formula; symmetry; system; functional; mh* (harmonic average over directions) [m0]
TiSiC2; P63mc; -3% biaxial strain in the (0001) plane, other dimensions held; r2SCAN meta-GGA; 0.466